Q: What does r²SCAN+rVV10 give for ZnSr2O2Br2 (space group I4/mmm, no. 139)?
A: The Bader volume averaged over Sr sites is 17.0 Å^3, the Bader volume averaged over Zn sites is 9.8 Å^3, the Bader volume averaged over O sites is 13.3 Å^3 and the Bader volume averaged over Br sites is 33.2 Å^3.

Task: estimate the r2SCAN result for LiGaGe-type ZnLiSb.
Answer: hole effective mass in the ab plane 0.73 m0 and hole effective mass along the c axis 0.10 m0

Q: What does r²SCAN+rVV10 give for CsCuZrTeSe2 (space group Cmcm)?
A: The DOS-weighted average of E − E_VBM over occupied Te 5s states is -11.89 eV, the per-atom electron population of the occupied Te(5p) states is 4.7, the DOS-weighted average of E − E_VBM over occupied Te 5p states is -3.31 eV, the per-atom electron population of the occupied Se(4p) states is 4.8 and the DOS-weighted average of E − E_VBM over occupied Se 4p states is -3.57 eV.

Task: estimate the r2SCAN result for Zr3Sc2CaN6 (space group C2/m, no. 12).
Answer: ρ × λ (worst axis) 17.3 ×10⁻¹⁶ Ω m²

Task: estimate the r2SCAN result for AcAgSe2O6 (space group R-3, no. 148).
Answer: VB1–VB2 splitting 0.00 eV

Q: What does r2SCAN give for Al3Ni2Y (space group P6/mmm, no. 191)?
A: The main component Vzz of the EFG tensor at Ni is -1.62 ×10²¹ V/m², the η of the EFG at Ni is 0.41, the magnitude of the Ni quadrupole coupling constant is 6.33 MHz and the max. NQR freq. (Ni) is 3.26 MHz.

Q: What does r²SCAN+rVV10 give for C7H4BClF3KO (space group P2_1/c, no. 14)?
A: The electron m* (∥ b) is 11 m0 and the me* along c is 16 m0.

Task: estimate the r2SCAN result for AgCu7 (space group Fmmm, no. 69).
Answer: 3d-projected local density of states at the Fermi level per eV per copper atom 0.096 and 4d-projected local density of states at the Fermi level per eV per silver atom 0.055

Task: estimate the r²SCAN+rVV10 result for C6H4CrErNO6 (space group P2_12_12_1, no. 19).
Answer: conduction-band effective mass along a 7.2 m0 and electron m* (∥ b) 11 m0

Task: estimate the r²SCAN+rVV10 shifted to the HSE06 gap result for B6N6H10 (space group C2/c, no. 15).
Answer: energy at which direct absorption first reaches 1 per micrometre 5.79 eV, calculated optical absorption onset relative to Eg 0.20 eV, energy at which direct absorption first reaches 10 per micrometre 5.83 eV, direct-transition absorption coefficient α(589 nm) 0.00 per μm and theoretical maximum power conversion efficiency of a 0.5 μm thick solar cell from direct absorption 0.0 %

Task: estimate the r²SCAN+rVV10 result for CaSn2Bi2 (space group R-3m).
Answer: NN Sn–Bi separation 3.03 Å and NN Ca–Bi separation 3.26 Å

Task: estimate the r²SCAN+U result for Mn2Ti3NbP6O24 (space group R3, no. 146).
Answer: main component Vzz of the EFG tensor at Nb -2.10 ×10²¹ V/m², η of the EFG at Nb 0.00, magnitude of the Nb quadrupole coupling constant 16.2 MHz and max. NQR freq. (Nb) 2.71 MHz